r2SCAN+rVV10 run on EuCl3 (space group P21/m), at 300 K finished: κ_lat (a axis) = 1.4 W m-1 K-1, b-direction phonon thermal conductivity k_ph = 2.3 W m-1 K-1, κ_L along c = 1.3 W m-1 K-1
r2SCAN+U run on BaMnAsO6 (space group P312), at 600 K (remark: metallic, and in good metals electrons carry most of the heat; the lattice part leaves out scattering by electrons, so may be too high) finished: κ_lat (a axis) = 2.6 W m-1 K-1, b-direction phonon thermal conductivity k_ph = 2.6 W m-1 K-1, κ_L along c = 1.6 W m-1 K-1
r2SCAN meta-GGA run on orthorhombic Sr2PN3 (space group #64), 300 K finished: κ_lat (a axis) = 8.8 W m-1 K-1, b-direction phonon thermal conductivity k_ph = 5.2 W m-1 K-1, κ_L along c = 6.1 W m-1 K-1
r2SCAN meta-GGA run on orthorhombic CdZnS2 (space group #33), 300 K finished: lattice thermal conductivity = 9.4 W m-1 K-1, k_L (no isotope scattering) = 9.7 W m-1 K-1, lattice thermal conductivity at a grain size of 100 nm = 3.7 W m-1 K-1, lattice thermal diffusivity = 5.5 mm²/s, constant-volume volumetric heat capacity ρc_v = 1.70 MJ/(m³ K), heat-capacity-weighted mean anharmonic linewidth relative to frequency (%) = 1.1
r2SCAN meta-GGA run on monoclinic GdBiO4 (space group #14), 300 K finished: κ_lat (a axis) = 2.2 W m-1 K-1, b-direction phonon thermal conductivity k_ph = 3.4 W m-1 K-1, κ_L along c = 3.7 W m-1 K-1
r2SCAN+rVV10 run on In3AsSe3 (space group Pmn21), at 300 K finished: κ_lat (a axis) = 4.3 W m-1 K-1, b-direction phonon thermal conductivity k_ph = 1.2 W m-1 K-1, κ_L along c = 1.7 W m-1 K-1
r2SCAN meta-GGA run on cubic Li9NS3 (space group #221), 300 K finished: lattice thermal conductivity = 3.6 W m-1 K-1, k_L (no isotope scattering) = 3.6 W m-1 K-1, lattice thermal conductivity at a grain size of 100 nm = 3.1 W m-1 K-1, lattice thermal diffusivity = 1.4 mm²/s, constant-volume volumetric heat capacity ρc_v = 2.61 MJ/(m³ K), heat-capacity-weighted mean anharmonic linewidth relative to frequency (%) = 5.7
r2SCAN+rVV10 run on rhombohedral KYS2 (space group #166), 600 K finished: κ_lat (a axis) = 3.2 W m-1 K-1, b-direction phonon thermal conductivity k_ph = 3.2 W m-1 K-1, κ_L along c = 1.7 W m-1 K-1